DFT results

At the PBE0-D3(BJ)/SMD//B3LYP-D4 level, the aqueous cleavage of the Si-O bond of Si(CH3)(OH)2-OSiH3 (a cluster model of a low-k organosilicate) by F⁻ (6 further explicit waters, etchant at 1 mol/L, associative path) (remark: this method missed its lab check) shows a reactant-complex free energy at 25 °C, referenced to the free reactants of -2.0 kJ mol⁻¹, a Gibbs free energy change at 25 °C from the separated reactants to transition state 1 (Si-F bond-forming step) of 41.4 kJ mol⁻¹, a ΔG(separated reactants → intermediate adduct) at 25 °C of 39.7 kJ mol⁻¹, a Gibbs energy at 25 °C of the second transition state, where the silicon–oxygen bond breaks, referenced to infinitely separated reactants of 58.9 kJ mol⁻¹ and a free energy of the product complex with respect to the isolated reactants at 25 °C of 13.0 kJ mol⁻¹.
According to LC-ωPBE-D3(BJ)/SMD//B3LYP-D4, the aqueous cleavage of the Si-Si bond of SiH2F-SiH3 (a cluster model of silicon) by HF with H3O⁺ (3 further explicit waters, etchant at 1 mol/L, its parts already together, associative path) (remark: this method missed its lab check) has a reactant-complex free energy at 25 °C, referenced to the free reactants of 34.4 kJ mol⁻¹, a ΔG(separated reactants → intermediate adduct) at 25 °C of 44.2 kJ mol⁻¹, a G_rel(TS2) for Si-Si scission and H transfer (T = 25 °C, isolated reactants = 0) of 133.2 kJ mol⁻¹ and a free energy of the product complex with respect to the isolated reactants at 25 °C of -77.8 kJ mol⁻¹.
At the PBE0-D3(BJ)/SMD//B3LYP-D4 level, HF2⁻-mediated cleavage of the Si-O bond of Si(OH)3-OH in water (6 added explicit waters, c(etchant) = 1 mol/L, along the associative path) (remark: this method missed its lab check) shows a reactant-complex free energy at 25 °C, referenced to the free reactants of 9.6 kJ mol⁻¹, a Gibbs free energy change at 25 °C from the separated reactants to transition state 1 (Si-F bond-forming step) of 50.8 kJ mol⁻¹, a Gibbs energy change from the separated reactants to the first intermediate (adduct) at 25 °C of 38.4 kJ mol⁻¹, a Gibbs free energy of the second intermediate (adduct) relative to the separated reactants at 25 °C of 26.0 kJ mol⁻¹, a relative Gibbs energy of TS3 (Si-O scission, 25 °C, separated reactants = 0) of 32.8 kJ mol⁻¹ and a free energy of the product complex with respect to the isolated reactants at 25 °C of -8.2 kJ mol⁻¹.
At the ωB97M-V/C-PCM//B3LYP-D4 level, bond-breaking attack by aqueous OH⁻, with N(CH3)4⁺ present, on the Si–C bond of the low-k SiOCH model cluster Si(OH)2F–CH3 (associative reaction path, 1 M etchant as a preformed complex, 3 added explicit waters) (remark: this method missed its lab check) shows a reactant-complex free energy at 25 °C, referenced to the free reactants of -27.7 kJ mol⁻¹, a Gibbs free energy change at 25 °C from the separated reactants to transition state 1 (Si-O bond-forming step) of 18.0 kJ mol⁻¹, a ΔG(separated reactants → intermediate adduct) at 25 °C of -13.5 kJ mol⁻¹, a G(TS2) − ΣG(isolated reactants) for Si–C bond breaking with H transfer at 25 °C of 98.0 kJ mol⁻¹ and a free energy of the product complex with respect to the isolated reactants at 25 °C of -120.0 kJ mol⁻¹.
At the r2SCAN-D4/SMD//B3LYP-D4 level, the reaction of the F⁻ anion with Hf(OH)3–OHf(OH)3 (model compound for HfO2) that cleaves the Hf–O linkage in water (extra explicit waters: 3, etchant: 1 M, path: new group binds to the metal first) (remark: this method missed its lab check; includes the metal's uptake of water; the metal may hold too few waters; forms with a further bridge, which can be much lower, were left out) shows a reactant-complex free energy at 25 °C, referenced to the free reactants of -63.8 kJ mol⁻¹, a Gibbs free energy change at 25 °C from the separated reactants to transition state 1 (Hf-F bond-forming step) of -56.5 kJ mol⁻¹, a free energy at 25 °C of the intermediate with the bond unbroken and a new non-aqua ligand on the metal centre, relative to the isolated reactants of -127.2 kJ mol⁻¹, a Gibbs energy at 25 °C of the second transition state, where the hafnium–oxygen bond breaks, referenced to infinitely separated reactants of -73.5 kJ mol⁻¹ and a free energy of the product complex with respect to the isolated reactants at 25 °C of -80.1 kJ mol⁻¹.
At the LC-ωPBE-D3(BJ)/SMD//B3LYP-D4 level, the splitting of the silicon model compound Si(OH)3-SiH2SiH3 at the Si-Si bond by HF in water (3 added explicit waters, c(etchant) = 1 mol/L, along the associative path) (remark: this method missed its lab check) shows a reactant-complex free energy at 25 °C, referenced to the free reactants of 19.3 kJ mol⁻¹, a Gibbs free energy change at 25 °C from the separated reactants to transition state 1 (Si-F bond-forming step) of 53.3 kJ mol⁻¹, a Gibbs energy change from the separated reactants to the first intermediate (adduct) at 25 °C of 38.6 kJ mol⁻¹, a relative Gibbs energy of TS2 (Si-Si cleavage, 25 °C, separated reactants = 0) of 84.9 kJ mol⁻¹, a Gibbs free energy of the second intermediate (bond cleaved, new group on the central atom) relative to the separated reactants at 25 °C of 66.8 kJ mol⁻¹ and a free energy of the third transition state (2 hydrogen transfers) relative to the isolated reactants at 25 °C of 65.3 kJ mol⁻¹.
At the r2SCAN-D4/SMD//B3LYP-D4 level, the aqueous cleavage of the Si-O bond of Si(CH=CH2)(CH3)2-OSiH3 (a cluster model of a silylated oxide or low-k film) by HF with H3O⁺ (adduct-free direct pathway, 1 M etchant as a preformed complex, 3 added explicit waters) (remark: this method missed its lab check) shows a reactant-complex free energy at 25 °C, referenced to the free reactants of 26.5 kJ mol⁻¹, a Gibbs energy of activation Δ‡G with respect to the separate reactants (Si-F forms as Si-O breaks, transfer of 3 H, T = 25 °C) of 83.7 kJ mol⁻¹ and a free energy of the product complex with respect to the isolated reactants at 25 °C of 15.0 kJ mol⁻¹.
According to LC-ωPBE-D3(BJ)/SMD//B3LYP-D4, the aqueous cleavage of the Si-Si bond of SiF3-Si(SiH3)2GeH3 (a cluster model of SiGe) by HF2⁻ (3 further explicit waters, etchant at 1 mol/L, associative path) (remark: this method missed its lab check) has a reactant-complex free energy at 25 °C, referenced to the free reactants of 25.5 kJ mol⁻¹, a Gibbs energy change from the separated reactants to the first intermediate (adduct) at 25 °C of -11.5 kJ mol⁻¹, a ΔG‡ of TS2 (Si–F bond making with H transfer, 25 °C) measured from the separated reactants of 14.9 kJ mol⁻¹, a Gibbs free energy of the second intermediate (adduct) relative to the separated reactants at 25 °C of -0.7 kJ mol⁻¹, a Gibbs energy of the third transition state relative to the separated reactants, Si-Si breaks, 25 °C of 41.7 kJ mol⁻¹ and a ΔG(isolated reactants → IM3) at 25 °C (bond broken and new group on the center in IM3) of 18.0 kJ mol⁻¹.
At the ωB97M-V/C-PCM//B3LYP-D4 level, Si–C bond cleavage by H3PO4 in the low-k organosilicate cluster model Si(OH)2F-CH3 in aqueous solution (3 added explicit waters, c(etchant) = 1 mol/L, along the associative path) (remark: this method missed its lab check) shows a reactant-complex free energy at 25 °C, referenced to the free reactants of 12.4 kJ mol⁻¹, a Gibbs free energy change at 25 °C from the separated reactants to transition state 1 (Si-O bond-forming step) of 40.7 kJ mol⁻¹, a ΔG(separated reactants → intermediate adduct) at 25 °C of 31.9 kJ mol⁻¹, a free energy of the second transition state (Si–C bond breaking, 2 hydrogen transfers) with respect to the isolated reactants at 25 °C of 166.8 kJ mol⁻¹ and a free energy of the product complex with respect to the isolated reactants at 25 °C of -71.0 kJ mol⁻¹.
According to ωB97M-V/C-PCM//B3LYP-D4, the aqueous cleavage of the Si-N bond of Si(OH)3-NH2 (a cluster model of silicon nitride) by HF2⁻ (no further explicit waters, etchant at 1 mol/L, associative path) (remark: this method missed its lab check; with so few waters the separated reactants lie too high, so the etchant seems too reactive) has a reactant-complex free energy at 25 °C, referenced to the free reactants of -2.2 kJ mol⁻¹, a Gibbs free energy change at 25 °C from the separated reactants to transition state 1 (Si-F bond-forming step) of 39.0 kJ mol⁻¹, a Gibbs energy change from the separated reactants to the first intermediate (adduct) at 25 °C of 13.9 kJ mol⁻¹, a Gibbs free energy of the second transition state (H transfer) relative to the separated reactants at 25 °C of 50.3 kJ mol⁻¹, a Gibbs free energy of the second intermediate (adduct) relative to the separated reactants at 25 °C of -10.3 kJ mol⁻¹ and a relative Gibbs energy of TS3 (Si-N scission, 25 °C, separated reactants = 0) of -2.1 kJ mol⁻¹.
According to PBE0-D3(BJ)/SMD//B3LYP-D4, Si-O bond breaking by acid hydrolysis (H3O⁺, aqueous) in the Si(OSiH3)F2-OSiH3 cluster model of SiO2 (4 added explicit waters, c(etchant) = 1 mol/L, along the associative path) (remark: this method missed its lab check; probably too high, as the hydronium must stay beside the bond) has a reactant-complex free energy at 25 °C, referenced to the free reactants of 32.2 kJ mol⁻¹, a Gibbs free energy change at 25 °C from the separated reactants to transition state 1 (Si-O bond-forming step) of 65.5 kJ mol⁻¹, a Gibbs energy change from the separated reactants to the first intermediate (adduct) at 25 °C of 54.7 kJ mol⁻¹, a G_rel of the 2nd TS (2 H transfers, T = 25 °C, zero at isolated reactants) of 63.1 kJ mol⁻¹, a Gibbs free energy of the second intermediate (adduct) relative to the separated reactants at 25 °C of 57.2 kJ mol⁻¹ and a relative Gibbs energy of TS3 (Si-O scission, 25 °C, separated reactants = 0) of 65.5 kJ mol⁻¹.
According to PBE0-D3(BJ)/SMD//B3LYP-D4, wet-etch cleavage of the Si-C bond of SiF3-CH2F by OH⁻ in water (cluster stand-in for an as-deposited or plasma-exposed low-k film) (3 added explicit waters, c(etchant) = 1 mol/L, along the associative path) (remark: this method missed its lab check) has a reactant-complex free energy at 25 °C, referenced to the free reactants of 30.8 kJ mol⁻¹, a ΔG(separated reactants → intermediate adduct) at 25 °C of -73.2 kJ mol⁻¹, a ΔG‡_TS2 vs. infinitely separated reactants, Si-O formation, Si-C scission and H transfer, 25 °C of 60.3 kJ mol⁻¹ and a free energy of the product complex with respect to the isolated reactants at 25 °C of -169.3 kJ mol⁻¹.
According to ωB97M-V/C-PCM//B3LYP-D4, the reaction of the F⁻ anion with SiH2(OH)–Ge(SiH3)3 (model compound for SiGe) that cleaves the Si–Ge linkage in water (3 added explicit waters, c(etchant) = 1 mol/L, along the associative path) (remark: this method missed its lab check) has a reactant-complex free energy at 25 °C, referenced to the free reactants of 22.5 kJ mol⁻¹, a Gibbs free energy change at 25 °C from the separated reactants to transition state 1 (Si-F bond-forming step) of 33.4 kJ mol⁻¹, a ΔG(TS3, H transfer) vs. separated reactants at 25 °C of 11.7 kJ mol⁻¹ and a free energy of the product complex with respect to the isolated reactants at 25 °C of -41.3 kJ mol⁻¹.
According to r2SCAN-D4/SMD//B3LYP-D4, OH⁻-induced splitting of GeH2(OH)-SeGeH3 (GeSe model cluster) at its Ge–Se bond under aqueous conditions (3 more waters included explicitly, 1 mol dm⁻³ etchant, proceeds directly with no adduct) (remark: this method missed its lab check) has a reactant-complex free energy at 25 °C, referenced to the free reactants of -0.9 kJ mol⁻¹, an activation free energy with respect to the isolated reactants at 25 °C (Ge–Se scission with Ge–O formation and H transfer) of 31.7 kJ mol⁻¹ and a free energy of the product complex with respect to the isolated reactants at 25 °C of -20.4 kJ mol⁻¹.
At the ωB97M-V/C-PCM//B3LYP-D4 level, Si-O bond breaking by acid hydrolysis (H3O⁺, aqueous) in the Si(OH)2F-OSi(OH)3 cluster model of SiO2 (microsolvated with 1 extra H2O, 1 mol·L⁻¹ etchant, associative (via adduct)) (remark: this method missed its lab check; with so few waters the separated reactants lie too high, so the etchant seems too reactive) shows a reactant-complex free energy at 25 °C, referenced to the free reactants of 25.1 kJ mol⁻¹, a Gibbs free energy change at 25 °C from the separated reactants to transition state 1 (Si-O bond-forming step) of 56.8 kJ mol⁻¹, a Gibbs energy change from the separated reactants to the first intermediate (adduct) at 25 °C of 56.8 kJ mol⁻¹, a Gibbs free energy of the second transition state (H transfer) relative to the separated reactants at 25 °C of 87.2 kJ mol⁻¹, a Gibbs free energy of the second intermediate (adduct) relative to the separated reactants at 25 °C of 81.6 kJ mol⁻¹ and a ΔG(TS3, H transfer) vs. separated reactants at 25 °C of 86.3 kJ mol⁻¹.
At the ωB97M-V/SMD//B3LYP-D4 level, Si-Si bond scission by HF(aq) in SiF3-Si(SiH3)2GeH3 (a molecular model of SiGe) (3 added explicit waters, c(etchant) = 1 mol/L, along the associative path) (remark: this method missed its lab check) shows a reactant-complex free energy at 25 °C, referenced to the free reactants of 28.3 kJ mol⁻¹, a Gibbs energy change from the separated reactants to the first intermediate (adduct) at 25 °C of 5.8 kJ mol⁻¹, a relative free energy of TS2 at 25 °C (Si-O bond formation, separated reactants taken as zero) of 43.8 kJ mol⁻¹, a Gibbs free energy of the second intermediate (adduct) relative to the separated reactants at 25 °C of 29.8 kJ mol⁻¹, a Gibbs energy of the third transition state relative to the separated reactants (Si-Si breaks and H transfer, 25 °C) of 87.5 kJ/mol and a free energy of the product complex with respect to the isolated reactants at 25 °C of -89.9 kJ mol⁻¹.